* Zr2Ga2Al in Fdd2, No. 43: DFT-r2SCAN L* value 76, a* 1, CIELAB b* 4, CIE 1976 a,b chroma 4